DFT results

| crystal | case | functional | remark | binding energy (positive if bound) relative to interstitial H 3.0 Å into the diamond (Fermi level at the VBM of diamond) [eV] | binding energy (positive if bound) relative to interstitial H 3.0 Å into the diamond (Fermi level at mid-gap of diamond) [eV] | binding energy (positive if bound) relative to interstitial H 3.0 Å into the diamond (Fermi level at the CBM of diamond) [eV] |
|---|---|---|---|---|---|---|
| a C dangling bond (backed by three C) with added H near the interface of SiO2 on diamond(111) | 0.9 Å into the diamond from interface 1 | DFT (r2SCAN) | one site in one model; a lower structure may be missing; not checked against measurements | 6.02 | 6.97 | 4.28 |